DFT results

amorphous InGaZnO_x (In/Ga/Zn molar ratio 10/1/1), O atom (neighbours Ga at 1.94 Å (which has 5 O), In at 2.06 Å (5 O), In at 2.11 Å (6 O)), defect-free cell from quench 4, reconstructed into a lower-energy geometry, 1 eV spectral smearing, energy scale anchored to the experimental peak of ZnO by r2SCAN with half a core hole (remark: such values missed their lab check; a learned potential made the glass) => oxygen K-edge XAS onset (0.25 Mb cross-section threshold) 531.13 eV, centroid energy of the O K-edge absorption spectrum between 528 and 548 eV 538.64 eV, O K-edge XAS peak position (1st of 2 peaks) 534.3 eV, position of the 2nd of 2 oxygen K-edge absorption peaks 541.2 eV
amorphous In-Ga oxide (In:Ga = 1:2), O atom (neighbours Ga at 1.84 Å (which has 4 O), Ga at 1.88 Å (4 O), Ga at 2.00 Å (6 O)), defect-free, quenched sample 8, 1 eV broadening, energy scale calibrated to ZnO's measured peak by r2SCAN with a full core hole (remark: such values missed their lab check; a learned potential made the glass) => oxygen K-edge XAS onset (0.25 Mb cross-section threshold) 532.93 eV, centroid energy of the O K-edge absorption spectrum between 528 and 548 eV 538.69 eV, O K-edge XAS peak position (1st of 2 peaks) 535.3 eV, position of the 2nd of 2 oxygen K-edge absorption peaks 539.8 eV
amorphous InGaZnO_x (In/Ga/Zn molar ratio 1/2/1), O atom (of a hydroxyl; neighbours Ga at 1.95 Å (which has 5 O), Zn at 1.97 Å (4 O); H at 0.990 Å; 0.99 Å from the defect) at interstitial H (charge +1; as a hydroxyl; nearest metals Zn at 2.2 Å, Zn at 2.6 Å, Ga at 2.7 Å, Ga at 2.8 Å and In at 2.9 Å), 1 eV broadening applied, energy calibrant: measured ZnO peak by LAK with a full core hole on r2SCAN geometries (remark: such values missed their lab check; a learned potential made the glass) => oxygen K-edge XAS onset (0.25 Mb cross-section threshold) 533.82 eV, centroid energy of the O K-edge absorption spectrum between 528 and 548 eV 539.69 eV, O K-edge XAS peak position (1st of 2 peaks) 536.4 eV, position of the 2nd of 2 oxygen K-edge absorption peaks 539.7 eV
non-crystalline In-Ga oxide of metal composition In:Ga = 1:5, O atom (neighbours Ga at 1.84 Å (which has 4 O), Ga at 1.98 Å (3 O), In at 2.22 Å (6 O); 3.14 Å from the defect) at an O vacancy (charge 0; the missing O was bonded to 1 In and 2 Ga; nearest metals In at 1.8 Å, Ga at 1.8 Å, Ga at 3.0 Å, Ga at 3.1 Å and Ga at 3.5 Å), 1 eV broadening applied, energy calibrant: measured ZnO peak by LAK with a full core hole on r2SCAN geometries (remark: such values missed their lab check; a learned potential made the glass) => oxygen K-edge XAS onset (0.25 Mb cross-section threshold) 531.60 eV, centroid energy of the O K-edge absorption spectrum between 528 and 548 eV 538.60 eV, O K-edge XAS peak position (1st of 3 peaks) 534.7 eV, position of the 2nd of 3 oxygen K-edge absorption peaks 538.0 eV, E_peak (O K-edge absorption, peak 3 of 3) 544.8 eV
amorphous InGaZnO_x (In/Ga/Zn molar ratio 3/1/1), O atom (of those within 4 Å) whose 1s level changes most at an O vacancy (charge +2) by LAK with a full core hole on r2SCAN geometries (remark: such values missed their lab check; a learned potential made the glass; some sites aren't minima in HSE06; some sites include a lasting rearrangement of the glass) => ⟨E_onset⟩ of the O K edge (mean of 4 sites coordinated to 3 In, σ_abs = 0.25 Mb, broadening 1 eV, aligned to exp. ZnO peak) 531.16 eV, ⟨E_onset⟩ of the O K edge (mean of 4 sites coordinated to 4 In, σ_abs = 0.25 Mb, broadening 1 eV, aligned to exp. ZnO peak) 531.12 eV, ⟨E_onset⟩ of the O K edge (mean of 5 sites coordinated to 1 In + 1 Ga + 1 Zn, σ_abs = 0.25 Mb, broadening 1 eV, aligned to exp. ZnO peak) 531.45 eV, O K-edge XAS centroid (528–548 eV, 1 eV broadening, calibrated to the measured ZnO peak, averaged over 34 sites) 538.31 eV, normalized first moment of the O K-edge XAS over 528–548 eV (1 eV broadening, energy axis aligned to the experimental ZnO peak, lowest of 34 sites) 537.72 eV, highest O K-edge XAS centroid among 34 sites (528–548 eV window, 1 eV broadening, aligned to the experimental peak of ZnO) 538.81 eV
non-crystalline Ga-Zn oxide of metal composition Ga:Zn = 1:5, O atom (neighbours Ga at 1.84 Å (which has 4 O), Zn at 1.91 Å (3 O), Zn at 1.99 Å (4 O); 3.03 Å from the defect) at an O vacancy (charge +2; the missing O was bonded to 1 Ga and 3 Zn; nearest metals Zn at 2.3 Å, Zn at 2.4 Å, Zn at 2.5 Å, Ga at 3.1 Å and Zn at 3.4 Å), 1 eV broadening applied, energy calibrant: measured ZnO peak by r2SCAN with half a core hole (remark: such values missed their lab check; a learned potential made the glass; includes a lasting rearrangement of the glass) => oxygen K-edge XAS onset (0.25 Mb cross-section threshold) 531.96 eV, centroid energy of the O K-edge absorption spectrum between 528 and 548 eV 538.79 eV, O K-edge XAS peak position (1st of 2 peaks) 536.9 eV, position of the 2nd of 2 oxygen K-edge absorption peaks 543.5 eV
amorphous InGaZnO₄ cooled from the melt at 270 K/ps, O atom (neighbours Zn at 1.90 Å (which has 4 O), Zn at 1.95 Å (4 O), In at 2.09 Å (5 O), Zn at 2.09 Å (5 O); 3.29 Å from the defect) at an O vacancy (charge 0; the missing O was bonded to 1 In, 1 Ga and 1 Zn; nearest metals Ga at 1.6 Å, In at 2.4 Å, Zn at 2.5 Å, Zn at 2.8 Å and In at 3.0 Å), 1 eV broadening applied, energy calibrant: measured ZnO peak by r2SCAN with a full core hole (remark: such values missed their lab check; a learned potential made the glass; it may ionize in a larger cell) => oxygen K-edge XAS onset (0.25 Mb cross-section threshold) 531.70 eV, centroid energy of the O K-edge absorption spectrum between 528 and 548 eV 538.98 eV, O K-edge XAS peak position (1st of 4 peaks) 534.3 eV, position of the 2nd of 4 oxygen K-edge absorption peaks 536.3 eV, E_peak (O K-edge absorption, peak 3 of 4) 539.5 eV, energy position of peak 4 of 4 in the O K-edge X-ray absorption near-edge structure 545.3 eV
amorphous InGaZnO_x (In/Ga/Zn molar ratio 5/1/6), O atom (neighbours Ga at 1.85 Å (which has 4 O), Zn at 1.94 Å (4 O), In at 2.14 Å (6 O)), pristine, quenched model 7, 1 eV broadening, energies calibrated against the measured ZnO peak by r2SCAN with half a core hole (remark: such values missed their lab check; a learned potential made the glass) => oxygen K-edge XAS onset (0.25 Mb cross-section threshold) 532.13 eV, centroid energy of the O K-edge absorption spectrum between 528 and 548 eV 538.80 eV, O K-edge XAS peak position (1st of 2 peaks) 534.3 eV, position of the 2nd of 2 oxygen K-edge absorption peaks 537.8 eV
non-crystalline In-Ga oxide of metal composition In:Ga = 1:1, O atom (of a hydroxyl; neighbours In at 2.16 Å (which has 5 O), In at 2.36 Å (6 O); H at 0.976 Å; 0.98 Å from the defect) at interstitial H (charge +1; as a hydroxyl; nearest metals In at 2.6 Å, In at 2.6 Å, In at 3.0 Å, In at 3.4 Å and In at 3.4 Å), 1 eV broadening applied, energy calibrant: measured ZnO peak by LAK with a full core hole on r2SCAN geometries (remark: such values missed their lab check; a learned potential made the glass) => oxygen K-edge XAS onset (0.25 Mb cross-section threshold) 533.02 eV, centroid energy of the O K-edge absorption spectrum between 528 and 548 eV 538.66 eV, photon energy hν of the single maximum in the O K-edge photoabsorption cross-section 535.4 eV
amorphous Ga-Zn oxide (Ga:Zn = 5:1), O atom (neighbours Ga at 1.83 Å (which has 4 O), Ga at 1.90 Å (3 O), Zn at 1.99 Å (4 O); 3.01 Å from the defect) at an O vacancy (charge 0; the missing O was bonded to 2 Ga and 1 Zn; nearest metals Ga at 1.6 Å, Ga at 1.8 Å, Zn at 2.5 Å, Ga at 3.0 Å and Ga at 3.3 Å), 1 eV broadening, energy scale calibrated to ZnO's measured peak by LAK with a full core hole on r2SCAN geometries (remark: such values missed their lab check; a learned potential made the glass) => oxygen K-edge XAS onset (0.25 Mb cross-section threshold) 531.84 eV, centroid energy of the O K-edge absorption spectrum between 528 and 548 eV 538.84 eV, O K-edge XAS peak position (1st of 3 peaks) 534.7 eV, position of the 2nd of 3 oxygen K-edge absorption peaks 540.6 eV, E_peak (O K-edge absorption, peak 3 of 3) 544.4 eV
non-crystalline In-Zn oxide of metal composition In:Zn = 2:1, O atom (neighbours In at 2.15 Å (which has 6 O), In at 2.16 Å (5 O), In at 2.22 Å (6 O), Zn at 2.39 Å (5 O)), pristine, quenched model 5, 1 eV broadening, energies calibrated against the measured ZnO peak by r2SCAN with a full core hole (remark: such values missed their lab check; a learned potential made the glass) => oxygen K-edge XAS onset (0.25 Mb cross-section threshold) 531.10 eV, centroid energy of the O K-edge absorption spectrum between 528 and 548 eV 538.09 eV, O K-edge XAS peak position (1st of 3 peaks) 533.0 eV, position of the 2nd of 3 oxygen K-edge absorption peaks 537.9 eV, E_peak (O K-edge absorption, peak 3 of 3) 544.1 eV
amorphous InGaZnO_x (In/Ga/Zn molar ratio 1/3/2), O atom (neighbours Ga at 1.83 Å (which has 4 O), Zn at 2.03 Å (5 O), In at 2.14 Å (5 O)), pristine, quenched model 6, 1 eV broadening, energies calibrated against the measured ZnO peak by LAK with a full core hole on r2SCAN geometries (remark: such values missed their lab check; a learned potential made the glass) => oxygen K-edge XAS onset (0.25 Mb cross-section threshold) 531.43 eV, centroid energy of the O K-edge absorption spectrum between 528 and 548 eV 538.22 eV, O K-edge XAS peak position (1st of 3 peaks) 533.4 eV, position of the 2nd of 3 oxygen K-edge absorption peaks 536.7 eV, E_peak (O K-edge absorption, peak 3 of 3) 541.1 eV